DFT results

t-HfO2, substitutional Ni on the Hf site (NiHf) by DD-RSH-CAM (remark: less sure for a partly filled d or f shell; an unsure finite-size correction; this method missed its lab check) -> (6+/5+) transition level above the valence band 1.59 eV, (6+/5+) transition level below the conduction band 5.76 eV
AlN, Si–S defect pair (SiAl–SN), charge 0, atom: S with 3 Al at 2.20 to 2.24 Å and 1 Si at 2.50 Å, part of the defect by PBEsol ΔSCF on r²SCAN geometries (remark: such values missed their lab check, which had only other elements) -> S 2p core-level binding energy shift relative to substitutional S on the N site in charge state +1 -0.90 eV
diamond-cubic Ge (space group Fd-3m), Fe on Ge's site, at the measured lattice, charge -2, spin 2, about D2d symmetry, nucleus: Ge with 4 Ge at 2.44 to 2.46 Å, 3.97 Å from the atom with the most spin, mean of 8 alike by DD-PBE0 on HSE06 geometries -> Voronoi spin population of the atom 0.023 electrons
amorphous 2:1:3 indium-gallium-zinc oxide, Zn atom (bonded to 4 O at 1.95 to 2.07 Å), no defects, quench #3 by LAK on r²SCAN geometries (remark: such values missed their lab check; a learned potential made the glass) -> ⁶⁷Zn quadrupole coupling constant (C_Q) 25.0 MHz
amorphous In-Ga oxide (In:Ga = 1:2), O atom (bonded to 1 In and 2 Ga at 1.86 to 2.11 Å), defect-free, quenched sample 6 by r²SCAN with semicore states (remark: such values missed their lab check; a learned potential made the glass) -> nuclear quadrupole coupling constant C_Q of ¹⁷O 5.41 MHz
bare Ti(0001) slab, O atom (in OH; bonded to H, and to 3 Ti of the surface) of reacted acetic acid (split into C2H3O (on Ti) and OH (on Ti)), coverage = 0.84/nm2 by r²SCAN on r²SCAN+rVV10 geometries (remark: other products may be lower) -> Q_Bader of O (ground state) -1.42 e, Bader charge on core-ionised O, counting the hole's positive charge -0.98 e, increase in the adsorbate's Bader electron population with the core hole (an overestimate of the charge transfer) 0.44
Sn-doped AlP (F-43m, 6.25% of Al sites substituted, 1.5×10²¹ cm⁻³), neutral dopants arranged periodically, fixed undoped r2SCAN cell, without spin-orbit interaction by TASK on r²SCAN geometries (remark: the same calculation in HSE06 missed its lab check) -> calculated energy gap change of the dopant-free host with an equal number of excess electrons in a homogeneous neutralizing background -0.093 eV, optical effective mass m*_opt of the dopant-free host with as many extra electrons and a uniform neutralizing background 0.427 m_e, unscreened ħω_p (undoped host, same electron count, jellium background) 2.22 eV
α-Al2O3 (space group R-3c, rhombohedral), Si–Hf defect pair (SiAl–HfAl), charge +1, spin 1/2, about C3 symmetry, nucleus: Al with 6 O at 1.81 to 2.01 Å, 3.8 Å from the atom with the most spin, mean of 3 alike by DFT-HSE06 (remark: this charge is never the stable one; the isotropic part lacks core polarization) -> ²⁷Al isotropic hyperfine coupling constant 9.37 MHz, axial part b of the aluminum-27 hyperfine interaction (A∥ = A_iso + 2b) 0.91 MHz
WS2 (space group P6_3/mmc, hexagonal), 2H, uniaxial tensile stress along [2-1-10] by r²SCAN+rVV10 -> true stress in tension at 15% strain 20.1 GPa
SiH3SiH2SiH2 adsorbed on a silicon-terminated TaSi2(10-12) slab precovered with 17.7 tantalum atoms per nm², 1.53 nm² surface supercell by rev-vdW-DF2 (remark: a bond is so stretched that an adsorbate may be little more than its pieces; an adsorbed state may be short-lived; the layer has a lower arrangement that the search missed) -> minimum adsorbate–surface Si–Ta distance 2.59 Å, minimum adsorbate–surface H–Ta distance 1.95 Å, longest Si-H bond length in the adsorbate 1.80 Å, length of the longest Si-Si bond within the adsorbed species 2.38 Å
amorphous 5:1:3 indium-gallium-zinc oxide, Zn atom (neighbours O at 1.88, 1.89 and 2.02 Å; nearest metal Zn at 2.97 Å; 2.39 Å from the defect) at an O vacancy (charge +2; the missing O was bonded to 2 In and 2 Zn; nearest metals Zn at 2.4 Å, In at 2.6 Å, Zn at 2.6 Å, In at 2.7 Å and In at 3.3 Å) by r²SCAN ΔSCF (remark: not checked against measurements; a learned potential made the glass; includes a lasting rearrangement of the glass; without the cell's charged background, about 0.2 eV higher per unit of positive charge) -> Zn 2p binding energy relative to the average for zinc in the defect-free film 0.92 eV
α-cristobalite SiO2(101) with 4.9 single silanols per nm², band of the Si-O stretch of O bonded to Ru and Si (one mode per cell) at the reacting site after the step O-H* + RuCpEt(CO)2 → O-Ru(C5H5)(CO)2* + C2H6, 1.6 nm² cell by DFT-PBEsol (remark: not checked against measurements; the product may have lower forms) -> infrared intensity per cell for polarization perpendicular to the surface 330 km/mol